First-principles data

compound, space group, system, theory, remark, result
tetragonal GaAl7P8, #111, -, HSE06, -, computed largest Eg near the Fermi energy 2.296 eV; computed E_LUMO − E_HOMO 2.296 eV
monoclinic Rb4K2Fe2O5, #8, "neutral V_{O} defect (site 2 of 3), 26-atom cell", PBEsol, -, total magnetic moment per cell 2 μB; largest atomic spin magnetic moment 2.968 μB
NaBaHgBi, F-43m, "neutral Na-on-Hg antisite, 32-atom cell", r2SCAN, -, average outward displacement of the defect's nearest neighbors 0.097 Å; maximum host-atom displacement 0.119 Å
hexagonal Na3Ca3AlAs4, #186, "Si_{As} defect (4-fold site), 1 in 16", LDA, "doubtful: the moment doesn't fit the electron count, so bands are partly filled on this k-mesh", total magnetic moment per cell 0.889 μB; largest atomic spin magnetic moment 0.463 μB
trigonal Ag3Cu2Al, #156, "neutral Al_{Cu} defect (site 2 of 2), 24-atom cell, from the pure elements", PBEsol, doubtful, formation enthalpy -0.83 eV
triclinic SrCaWO5, #1, -, r2SCAN, doubtful, harmonic mean of the directional hole effective masses 2.900 m_0
monoclinic Mn3Co2Pt2Ni5, #6, "Au_{Pt} defect (next to 4 Co, 4 Mn, 2 Ni and 2 Pt), 1 in 4", PBEsol, -, N(E) within ~0.4 eV of EF 1.244 states/eV per atom; spin polarization near the Fermi level 9.58 %; total magnetic moment per cell 29.33 μB; largest atomic spin magnetic moment 3.126 μB
In2Ga2BAs5, R3m, "(11-20) surface, 4.0 Å film", HSE06, -, electron affinity 3.49 eV